Simulation summary

optB88-vdW predicts that SbSe<sub>11</sub>Cl<sub>6</sub> (space group P1, no. 1) (middle pair) (remark: doubtful: it includes the strain energy of another functional's geometry) has an E(pair) − E(isolated defects) of 0.046 eV.
r2SCAN predicts that W8Ge2GaSi13 (space group Imm2) (far pair) (remark: doubtful: the reference from which the result counts may be unsound) has an E(pair) − E(isolated defects) of 0.284 eV.
rev-vdW-DF2 gives Mg2Cu4Si2S2SbTe5 (space group P1) (middle pair) (remark: doubtful: it includes the strain energy of another functional's geometry) an E(pair) − E(isolated defects) of -0.099 eV.
rVV10 gives Ta<sub>2</sub>Mo<sub>2</sub>SSe<sub>6</sub>I (space group Pm, no. 6) (close pair) an E(pair) − E(isolated defects) of 0.187 eV.
r2SCAN+D3(BJ)-ATM+SOC predicts that intermetallic Zr<sub>4</sub>Ti<sub>7</sub>VMo<sub>4</sub> (space group I4mm, no. 107) (close pair) (remark: doubtful: it includes the strain energy of another functional's geometry) has an E(pair) − E(isolated defects) of 0.114 eV.
HSE12s predicts that MgAl<sub>11</sub>N<sub>8</sub>As<sub>4</sub> (space group P3m1, no. 156) (far pair) (remark: doubtful: it includes the strain energy of another functional's geometry) has an E(pair) − E(isolated defects) of -0.051 eV.
PBEsol0 predicts that Hg6Zn3TeS5Se3 (space group P1) (close pair) (remark: doubtful: it includes the strain energy of another functional's geometry) has an E(pair) − E(isolated defects) of -0.126 eV.
rVV10 predicts that In3Si3PTe8 (space group C2/m) (far pair) has an E(pair) − E(isolated defects) of -0.073 eV.
PBEsol predicts that Ag<sub>4</sub>Cd<sub>2</sub>Sn<sub>2</sub>Te<sub>7</sub>Se (space group Cm, no. 8) (far pair) has an E(pair) − E(isolated defects) of -0.018 eV.
TM predicts that Ta<sub>7</sub>BiGa<sub>4</sub>C<sub>4</sub> (tantalum bismuth gallium carbide) (space group Cm, no. 8) (close pair) (remark: doubtful: it includes the strain energy of another functional's geometry) has an E(pair) − E(isolated defects) of -1.274 eV.
HSE06+D3(BJ) predicts that TaMo3Se7Cl (space group P1) (middle pair) (remark: doubtful: it includes the strain energy of another functional's geometry) has an E(pair) − E(isolated defects) of 0.753 eV.
r2SCAN+SOC predicts that PdPt9Al6 (space group Cm) (close pair) (remark: doubtful: it includes the strain energy of another functional's geometry) has an E(pair) − E(isolated defects) of 0.010 eV.
OFR2 gives Ta2PTe7I2 (space group P1) (close pair) (remark: doubtful: it includes the strain energy of another functional's geometry) an E(pair) − E(isolated defects) of -0.536 eV.
r2SCAN gives Ge<sub>23</sub>Se (space group P1, no. 1) (far pair) (remark: doubtful: the cells may differ in a second way, such as a distortion that only some of them made, so their differences needn't come from the stated change) an E(pair) − E(isolated defects) of -0.505 eV.
PET-OMat-S (machine-learned potential) predicts that Ag<sub>25</sub>Ge<sub>2</sub> (silver germanide) (space group Immm, no. 71) (close pair) has an E(pair) − E(isolated defects) of 0.028 eV.
optB88-vdW gives Zr4IrPt7Ag4 (space group Immm) (middle pair) (remark: doubtful: it includes the strain energy of another functional's geometry) an E(pair) − E(isolated defects) of -0.003 eV.